Cu<sub>2</sub>AgNi<sub>2</sub>Pd (Cmmm) by r²SCAN → heat of formation 0.36 eV atom⁻¹